Formula; Space group; Theory; Result
LaScAg2F8; I4/mmm; r2SCAN+D3(BJ)-ATM; mean electron mass 0.61 m_e
In2GaAlN4; R3m; GW (G0W0@r2SCAN); theoretical smallest direct gap 1.439 eV